Ba3As2S8 [P-3m1, #164], +1.5% biaxial strain in the (0001) plane by r²SCAN => median energy of optical transitions 6.512 eV, energy relative to the unstrained structure 2.539 meV/atom, direction-averaged in-plane stress σip (positive for tension) 1.056 GPa
Hf9Pd11 [I4/m] by MACE-MPA-0 (machine-learned potential) => heat of formation -0.70 eV atom⁻¹
C8H7ClO2Ru [P-1, #2] by r2SCAN+D3(BJ) => heat of formation -0.31 eV atom⁻¹
cesium hexafluorobromate [R-3m, #166] by DFT-LDA => heat of formation -1.77 eV atom⁻¹